Calculated properties

HfZrO4 (Pc), Mg on Hf's site next to Ta on Hf's site, polar orthorhombic phase, Hf and Zr in alternate (001) planes, charge 0, spin 1/2, about C1 symmetry by DD-PBE0 on HSE06 geometries → net spin on all the Hf atoms -0.01 electrons, net spin on all the Mg atoms 0.00 electrons, net spin on all the O atoms 1.03 electrons, net spin on all the Ta atoms 0.00 electrons, net spin on all the Zr atoms -0.02 electrons
baddeleyite-type hafnium oxide, N dopant on an O site paired with a Zr dopant on a Hf site (N_O–Zr_Hf), 0 charge state, spin-1/2, at the O site with 3 Hf neighbors at an average distance of 2.08 Å, near-C1 symmetry by PBEsol on HSE06 geometries (remark: this charge is never the stable one) → net spin on all the Hf atoms 0.01 electrons, net spin on all the N atoms 0.75 electrons, net spin on all the O atoms 0.24 electrons, net spin on all the Zr atoms -0.01 electrons
hafnium silicate (I4₁/amd), Sn dopant on a Hf site (Sn_Hf), defect charge -1, total spin 1/2, point symmetry close to D2d by HSE06 (remark: this charge is never the stable one) → net spin on all the Hf atoms 0.01 electrons, net spin on all the O atoms 0.51 electrons, net spin on all the Si atoms 0.03 electrons, net spin on all the Sn atoms 0.45 electrons
α-quartz SiO2 (P3221), Hf on Si's site next to Zr on Si's site, charge -1, spin 1/2, about C1 symmetry by HSE06 (remark: a lower, rearranged state exists) → net spin on all the Hf atoms 0.22 electrons, net spin on all the O atoms 0.32 electrons, net spin on all the Si atoms 0.01 electrons, net spin on all the Zr atoms 0.45 electrons